First-principles data

formula	symmetry	case	theory	remark	result	expt.
SiSe	P2₁/c, no. 14	temperature: 300	Boltzmann equation in r2SCAN+rVV10	-	direction-averaged lattice contribution to the thermal conductivity at 300 K from Boltzmann transport theory at the r2SCAN level 8.64 W m⁻¹ K⁻¹; smallest principal value of the lattice thermal conductivity tensor at 300 K calculated with the r²SCAN functional 1.03 W m⁻¹ K⁻¹; κph anisotropy ratio (max/min, 300 K, r2SCAN-BTE) 14.45; average frequency-normalised phonon linewidth at 300 K (Boltzmann transport, r2SCAN) 1.06 %; off-diagonal share of the lattice thermal conductivity at 300 K from r2SCAN Boltzmann transport 1.17 %	-
AlTa2O6	Cmmm	temperature: 300	Boltzmann equation in r2SCAN	-	direction-averaged lattice contribution to the thermal conductivity at 300 K from Boltzmann transport theory at the r2SCAN level 10.97 W m⁻¹ K⁻¹; minimum over directions of the lattice thermal conductivity κl at 300 K from r2SCAN Boltzmann transport 10.13 W m⁻¹ K⁻¹; κph anisotropy ratio (max/min, 300 K, r2SCAN-BTE) 1.16; mean fractional phonon linewidth ⟨Γ/ω⟩ at T = 300 K from r²SCAN 1.9 %; off-diagonal share of the lattice thermal conductivity at 300 K from r2SCAN Boltzmann transport 4.15 %	-
potassium thorium oxide (K₄ThO₄)	P1̄, no. 2	temperature: 300	Boltzmann equation in r2SCAN	-	direction-averaged lattice contribution to the thermal conductivity at 300 K from Boltzmann transport theory at the r2SCAN level 1.16 W m⁻¹ K⁻¹; smallest principal value of the lattice thermal conductivity tensor at 300 K calculated with the r²SCAN functional 1.02 W m⁻¹ K⁻¹; κph anisotropy ratio (max/min, 300 K, r2SCAN-BTE) 1.31; average frequency-normalised phonon linewidth at 300 K (Boltzmann transport, r2SCAN) 6.21 %; off-diagonal share of the lattice thermal conductivity at 300 K from r2SCAN Boltzmann transport 27.90 %	-
ordered ZnSe₀.₇₅S₀.₂₅	P4̄3m, no. 215	temperature: 300, grain: 20	Boltzmann equation in r2SCAN+rVV10	-	direction-averaged lattice contribution to the thermal conductivity at 300 K from Boltzmann transport theory at the r2SCAN level 17.98 W m⁻¹ K⁻¹; minimum over directions of the lattice thermal conductivity κl at 300 K from r2SCAN Boltzmann transport 17.98 W m⁻¹ K⁻¹; κph anisotropy ratio (max/min, 300 K, r2SCAN-BTE) 1.00; average frequency-normalised phonon linewidth at 300 K (Boltzmann transport, r2SCAN) 1.30 %; off-diagonal share of the lattice thermal conductivity at 300 K from r2SCAN Boltzmann transport 2.00 %; direction-averaged lattice thermal conductivity κL for 20 nm grains at 300 K from dispersion-corrected r2SCAN 3.43 W m⁻¹ K⁻¹	-
scandium tin telluride (Sc₂SnTe₄)	C2/m, no. 12	temperature: 300, grain: 50	Boltzmann equation in r2SCAN	-	direction-averaged lattice contribution to the thermal conductivity at 300 K from Boltzmann transport theory at the r2SCAN level 1.55 W m⁻¹ K⁻¹; minimum over directions of the lattice thermal conductivity κl at 300 K from r2SCAN Boltzmann transport 1.07 W m⁻¹ K⁻¹; κph anisotropy ratio (max/min, 300 K, r2SCAN-BTE) 1.93; average frequency-normalised phonon linewidth at 300 K (Boltzmann transport, r2SCAN) 3.18 %; off-diagonal share of the lattice thermal conductivity at 300 K from r2SCAN Boltzmann transport 8.02 %; average lattice thermal conductivity at 300 K for a grain size of 50 nm (r2SCAN) 1 W m⁻¹ K⁻¹	-
CuGaTeSe	Pmm2, no. 25	temperature: 300	Boltzmann equation in r2SCAN	without scattering by electrons	direction-averaged lattice contribution to the thermal conductivity at 300 K from Boltzmann transport theory at the r2SCAN level 9.48 W m⁻¹ K⁻¹; minimum over directions of the lattice thermal conductivity κl at 300 K from r2SCAN Boltzmann transport 7.95 W m⁻¹ K⁻¹; κph anisotropy ratio (max/min, 300 K, r2SCAN-BTE) 1.30	-
kawazulite (Bi₂Te₂Se)	-	temperature: 300	Boltzmann equation in r2SCAN+rVV10	-	direction-averaged lattice contribution to the thermal conductivity at 300 K from Boltzmann transport theory at the r2SCAN level 1.94 W m⁻¹ K⁻¹; smallest principal value of the lattice thermal conductivity tensor at 300 K calculated with the r²SCAN functional 0.71 W m⁻¹ K⁻¹; lattice thermal conductivity anisotropy κ_max/κ_min at 300 K (r2SCAN) 3.61; mean fractional phonon linewidth ⟨Γ/ω⟩ at T = 300 K from r²SCAN 3.0 %; off-diagonal share of the lattice thermal conductivity at 300 K from r2SCAN Boltzmann transport 5.42 %	thermal conductivity = 0.013 W/(cm K) (300 K, lattice part, n-type)
Zn2SiS4	I-4	temperature: 300	Boltzmann equation in r2SCAN	-	direction-averaged lattice contribution to the thermal conductivity at 300 K from Boltzmann transport theory at the r2SCAN level 10.84 W m⁻¹ K⁻¹; smallest principal value of the lattice thermal conductivity tensor at 300 K calculated with the r²SCAN functional 10.28 W m⁻¹ K⁻¹; lattice thermal conductivity anisotropy κ_max/κ_min at 300 K (r2SCAN) 1.08; mean fractional phonon linewidth ⟨Γ/ω⟩ at T = 300 K from r²SCAN 1.1 %; off-diagonal share of the lattice thermal conductivity at 300 K from r2SCAN Boltzmann transport 0.72 %	-
Zn₂MoO₄(SO₃)	P2₁, no. 4	temperature: 300	Boltzmann equation in r2SCAN	-	direction-averaged lattice contribution to the thermal conductivity at 300 K from Boltzmann transport theory at the r2SCAN level 1.22 W m⁻¹ K⁻¹; minimum over directions of the lattice thermal conductivity κl at 300 K from r2SCAN Boltzmann transport 1.14 W m⁻¹ K⁻¹; κph anisotropy ratio (max/min, 300 K, r2SCAN-BTE) 1.18; average frequency-normalised phonon linewidth at 300 K (Boltzmann transport, r2SCAN) 5.31 %; off-diagonal share of the lattice thermal conductivity at 300 K from r2SCAN Boltzmann transport 36.59 %	-
stannite Cu₂ZnSiTe₄	I4̄2m, no. 121	temperature: 300, grain: 1	Boltzmann equation in r2SCAN	-	direction-averaged lattice contribution to the thermal conductivity at 300 K from Boltzmann transport theory at the r2SCAN level 8.64 W m⁻¹ K⁻¹; minimum over directions of the lattice thermal conductivity κl at 300 K from r2SCAN Boltzmann transport 7.36 W m⁻¹ K⁻¹; κph anisotropy ratio (max/min, 300 K, r2SCAN-BTE) 1.26; average frequency-normalised phonon linewidth at 300 K (Boltzmann transport, r2SCAN) 1.02 %; off-diagonal share of the lattice thermal conductivity at 300 K from r2SCAN Boltzmann transport 1.36 %; direction-averaged κL (r2SCAN, phonon BTE, 300 K, grain size 1 nm) 0.383 W m⁻¹ K⁻¹	-
Bi2SbTe3	P-3m1	-	Boltzmann equation in r2SCAN+D4	without scattering by electrons; metallic, and in good metals electrons carry most of the heat; the lattice part leaves out scattering by electrons, so may be too high	direction-averaged lattice contribution to the thermal conductivity at 300 K from Boltzmann transport theory at the r2SCAN level 1.54 W m⁻¹ K⁻¹; κ_lat along the lowest-conductivity axis (T = 300 K, r2SCAN+rVV10) 0.364 W m⁻¹ K⁻¹; κph anisotropy ratio (max/min, 300 K, r2SCAN-BTE) 5.83	-
Na3InO3	P21/c	temperature: 300	Boltzmann equation in r2SCAN	-	direction-averaged lattice contribution to the thermal conductivity at 300 K from Boltzmann transport theory at the r2SCAN level 1.61 W m⁻¹ K⁻¹; minimum over directions of the lattice thermal conductivity κl at 300 K from r2SCAN Boltzmann transport 1.26 W m⁻¹ K⁻¹; κph anisotropy ratio (max/min, 300 K, r2SCAN-BTE) 1.54; average frequency-normalised phonon linewidth at 300 K (Boltzmann transport, r2SCAN) 5.31 %; off-diagonal share of the lattice thermal conductivity at 300 K from r2SCAN Boltzmann transport 35.52 %	-
zinc indium telluride (Zn₃In₂Te₆)	C2, no. 5	temperature: 300	Boltzmann equation in r2SCAN+rVV10	-	direction-averaged lattice contribution to the thermal conductivity at 300 K from Boltzmann transport theory at the r2SCAN level 4.10 W m⁻¹ K⁻¹; minimum over directions of the lattice thermal conductivity κl at 300 K from r2SCAN Boltzmann transport 3.32 W m⁻¹ K⁻¹; κph anisotropy ratio (max/min, 300 K, r2SCAN-BTE) 1.40; average frequency-normalised phonon linewidth at 300 K (Boltzmann transport, r2SCAN) 1.05 %; off-diagonal share of the lattice thermal conductivity at 300 K from r2SCAN Boltzmann transport 1.92 %	-
copper zinc oxide (Cu₂ZnO₄)	I4₁/amd, no. 141	temperature: 300	Boltzmann equation in r2SCAN	-	direction-averaged lattice contribution to the thermal conductivity at 300 K from Boltzmann transport theory at the r2SCAN level 24.00 W m⁻¹ K⁻¹; minimum over directions of the lattice thermal conductivity κl at 300 K from r2SCAN Boltzmann transport 7.01 W m⁻¹ K⁻¹; κph anisotropy ratio (max/min, 300 K, r2SCAN-BTE) 4.63; average frequency-normalised phonon linewidth at 300 K (Boltzmann transport, r2SCAN) 1.22 %; off-diagonal share of the lattice thermal conductivity at 300 K from r2SCAN Boltzmann transport 2.37 %	-
brownmillerite-type Sr₂In₂O₅	-	-	Boltzmann equation in r2SCAN	-	direction-averaged lattice contribution to the thermal conductivity at 300 K from Boltzmann transport theory at the r2SCAN level 2.50 W m⁻¹ K⁻¹; minimum over directions of the lattice thermal conductivity κl at 300 K from r2SCAN Boltzmann transport 2.39 W m⁻¹ K⁻¹; κph anisotropy ratio (max/min, 300 K, r2SCAN-BTE) 1.09; average frequency-normalised phonon linewidth at 300 K (Boltzmann transport, r2SCAN) 4.05 %; off-diagonal share of the lattice thermal conductivity at 300 K from r2SCAN Boltzmann transport 18.55 %	-
AlSiP	P3m1, no. 156	temperature: 300	Boltzmann equation in r2SCAN	-	direction-averaged lattice contribution to the thermal conductivity at 300 K from Boltzmann transport theory at the r2SCAN level 92.03 W m⁻¹ K⁻¹; minimum over directions of the lattice thermal conductivity κl at 300 K from r2SCAN Boltzmann transport 83.20 W m⁻¹ K⁻¹; κph anisotropy ratio (max/min, 300 K, r2SCAN-BTE) 1.16; average frequency-normalised phonon linewidth at 300 K (Boltzmann transport, r2SCAN) 0.29 %; off-diagonal share of the lattice thermal conductivity at 300 K from r2SCAN Boltzmann transport 0.25 %	-
Sc2HfN3	Immm	temperature: 300	Boltzmann equation in r2SCAN	without scattering by electrons; metallic, and in good metals electrons carry most of the heat; the lattice part leaves out scattering by electrons, so may be too high	direction-averaged lattice contribution to the thermal conductivity at 300 K from Boltzmann transport theory at the r2SCAN level 24.91 W m⁻¹ K⁻¹; minimum over directions of the lattice thermal conductivity κl at 300 K from r2SCAN Boltzmann transport 21.01 W m⁻¹ K⁻¹; κph anisotropy ratio (max/min, 300 K, r2SCAN-BTE) 1.49	-
SiTeS	Pbcm, no. 57	temperature: 300	Boltzmann equation in r2SCAN+rVV10	relaxed again to a volume 8% smaller than its try's	direction-averaged lattice contribution to the thermal conductivity at 300 K from Boltzmann transport theory at the r2SCAN level 3.00 W m⁻¹ K⁻¹; minimum over directions of the lattice thermal conductivity κl at 300 K from r2SCAN Boltzmann transport 0.61 W m⁻¹ K⁻¹; κph anisotropy ratio (max/min, 300 K, r2SCAN-BTE) 12.68; average frequency-normalised phonon linewidth at 300 K (Boltzmann transport, r2SCAN) 1.63 %; off-diagonal share of the lattice thermal conductivity at 300 K from r2SCAN Boltzmann transport 1.74 %	-
Cd₂ScSbO₆	P2₁/c, no. 14	temperature: 300	Boltzmann equation in r2SCAN	-	direction-averaged lattice contribution to the thermal conductivity at 300 K from Boltzmann transport theory at the r2SCAN level 3.96 W m⁻¹ K⁻¹; smallest principal value of the lattice thermal conductivity tensor at 300 K calculated with the r²SCAN functional 3.74 W m⁻¹ K⁻¹; κph anisotropy ratio (max/min, 300 K, r2SCAN-BTE) 1.17; average frequency-normalised phonon linewidth at 300 K (Boltzmann transport, r2SCAN) 2.88 %; off-diagonal share of the lattice thermal conductivity at 300 K from r2SCAN Boltzmann transport 11.20 %	-
Bi3ScS6	P21/m	temperature: 300	Boltzmann equation in r2SCAN+rVV10	relaxed again to an a axis 11% shorter than its try's	direction-averaged lattice contribution to the thermal conductivity at 300 K from Boltzmann transport theory at the r2SCAN level 1.22 W m⁻¹ K⁻¹; minimum over directions of the lattice thermal conductivity κl at 300 K from r2SCAN Boltzmann transport 0.62 W m⁻¹ K⁻¹; κph anisotropy ratio (max/min, 300 K, r2SCAN-BTE) 3.16; average frequency-normalised phonon linewidth at 300 K (Boltzmann transport, r2SCAN) 3.74 %; off-diagonal share of the lattice thermal conductivity at 300 K from r2SCAN Boltzmann transport 23.91 %	-
cadmium beryllium telluride (CdBe₄Te₅)	I4̄, no. 82	temperature: 300	Boltzmann equation in r2SCAN+rVV10	-	direction-averaged lattice contribution to the thermal conductivity at 300 K from Boltzmann transport theory at the r2SCAN level 11.57 W m⁻¹ K⁻¹; minimum over directions of the lattice thermal conductivity κl at 300 K from r2SCAN Boltzmann transport 11.16 W m⁻¹ K⁻¹; κph anisotropy ratio (max/min, 300 K, r2SCAN-BTE) 1.06; average frequency-normalised phonon linewidth at 300 K (Boltzmann transport, r2SCAN) 0.57 %; off-diagonal share of the lattice thermal conductivity at 300 K from r2SCAN Boltzmann transport 0.70 %	-
CdAlSbTe	Pmn2₁, no. 31	temperature: 300	Boltzmann equation in r2SCAN+rVV10	-	direction-averaged lattice contribution to the thermal conductivity at 300 K from Boltzmann transport theory at the r2SCAN level 5.33 W m⁻¹ K⁻¹; κ_lat along the lowest-conductivity axis (T = 300 K, r2SCAN+rVV10) 4.29 W m⁻¹ K⁻¹; κph anisotropy ratio (max/min, 300 K, r2SCAN-BTE) 1.53; average frequency-normalised phonon linewidth at 300 K (Boltzmann transport, r2SCAN) 1.18 %; off-diagonal share of the lattice thermal conductivity at 300 K from r2SCAN Boltzmann transport 0.83 %	-
cesium silver zirconium telluride (CsAgZrTe₃)	Cmc2₁, no. 36	temperature: 300	Boltzmann equation in r2SCAN+rVV10	-	direction-averaged lattice contribution to the thermal conductivity at 300 K from Boltzmann transport theory at the r2SCAN level 0.82 W m⁻¹ K⁻¹; minimum over directions of the lattice thermal conductivity κl at 300 K from r2SCAN Boltzmann transport 0.43 W m⁻¹ K⁻¹; κph anisotropy ratio (max/min, 300 K, r2SCAN-BTE) 2.98; mode-averaged phonon linewidth normalized by frequency at 300 K in r2SCAN with van der Waals corrections 3.5 %; proportion of κ_lat due to interband phonon tunnelling at 300 K (r2SCAN with vdW interactions) 12.82 %	-
ZnIn2SeS3	P1	temperature: 300	Boltzmann equation in r2SCAN	-	direction-averaged lattice contribution to the thermal conductivity at 300 K from Boltzmann transport theory at the r2SCAN level 6.75 W m⁻¹ K⁻¹; smallest principal value of the lattice thermal conductivity tensor at 300 K calculated with the r²SCAN functional 5.75 W m⁻¹ K⁻¹; lattice thermal conductivity anisotropy κ_max/κ_min at 300 K (r2SCAN) 1.36; mean fractional phonon linewidth ⟨Γ/ω⟩ at T = 300 K from r²SCAN 1.4 %; off-diagonal share of the lattice thermal conductivity at 300 K from r2SCAN Boltzmann transport 0.86 %	-